First-principles data

Compound  Symmetry  Case  Theory  Remark  Defect formation energy [eV]
HNa₂  No. 164  neutral interstitial H, 27-atom cell, H-rich  PET-OMAD-S (machine-learned potential)  -  -0.04
Ga₄InP₅  No. 8  neutral P vacancy defect (site 3 of 5), 30-atom cell, from the pure elements  PBEsol  doubtful  3.30
calcite-type BInO₃  -  neutral O vacancy defect, 40-atom cell, from the pure elements  r2SCAN  -  5.91
1T-PtSe₂  No. 164  neutral interstitial Se, under +2.4% of biaxial strain in the (0001) plane, 27-atom cell, Se-rich  optB88-vdW  doubtful: it includes the strain energy of another functional's geometry  3.09